Compound & Symmetry & Case & Theory & Remark & Result \\
\hline
wurtzite AlN & P63mc & Mg on Al's site & HSE06 hybrid DFT & a further charge may be stable; not checked against measurements & highest stable charge q 0.00 e; lowest stable defect charge state -1 e \\
Q³ α-cristobalite SiO2(101) surface (4.9 SiOH nm⁻²) & - & gain peak (mostly the C-O stretch of CO bonded to Mo; the 3rd highest in wavenumber of 4 such) in the infrared difference spectrum (after less before, reacting groups only, field normal to the surface, 20 cm-1 line width) of the step Mo(CO)6 → Mo(CO)5* + CO, 1.6 nm² cell & r2SCAN+rVV10 & not checked against measurements; the product may have lower forms & infrared intensity per cell of a single line as high as the gain peak 420 km/mol \\